Mo3O2S7 [Amm2] by an optimally tuned hybrid with spin-orbit coupling => calculated energy gap 2.04 eV
GaP with a GaAs content of 33% and beryllium doping of 10^19.15 cm⁻³, for a growth temperature of 900 °C and an anion share of 0.5 by HSE (33% exact exchange) defect energies in mass action => log10 p (cm^-3) 19.15, log10 of the compensating charge density in e/cm³ 16.57, μ − μ_sat -0.157 eV
Bi2O3 [I4/mmm] by DFT-HSE06 => calculated Eg^dir 0.51 eV [experiment: Bi2O3 (β, tetragonal, P-421c): band gap = 2.58 eV]
intermetallic RbRaBaPt [P3m1, no. 156] by r²SCAN+rVV10 => ρ_calc 4.86 g/cc, energy relative to competing phases 15 meV/atom, cohesive energy per atom 3.17 eV per atom, total density of states (TDOS) at EF 0.56 per eV per atom
(100)-oriented PtGeS surface [Pca21, no. 29] by r²SCAN+rVV10 => surface energy per unit area 1.53 J/m²
cubic BN doped with beryllium to a concentration of 10^17.1 cm⁻³ and grown at 1700 °C and anion share 1 by VASP (PBEsol with hybrid band edges) => acceptor ionization energy 0.378 eV
Os3Sn/Os(0001), 160 °C, 10000 Pa by our DFT code (PBE) => activation energy for OH + H 0.83 eV
GaAs with 10^18.85 beryllium dopant atoms per cubic centimetre, synthesized at 900 °C with the anion share set to 0.5 by VASP (PBEsol with hybrid band edges) => log10 p (cm^-3) 18.85, acceptor ionization energy 0.0202 eV, log10 of the compensating charge density in e/cm³ 15.48, μ − μ_sat -0.622 eV
Ba2ErSbO6 [Fm-3m] by DFT-HSE06 (remark: 4f levels left out) => calculated energy gap 5.81 eV
10^20.7 cm⁻³ Al-doped 4H-SiC from growth at 1800 °C and anion share 0.7 by VASP (PBEsol with hybrid band edges) => log10 p (cm^-3) 17.66, acceptor ionization energy 0.354 eV, μ − μ_sat 0.588 eV
AlN:C by VASP (PBE+U) => trap energy measured from the top of the valence band 1.645 eV, hole capture barrier 0.631 eV, radiative capture coefficient for electrons 0.358 10⁻¹³ cm³/s
molybdenum rhenium phosphide (MoReP) [Pnma, no. 62] by DFT-r2SCAN => magnetization M 0.00 μB per atom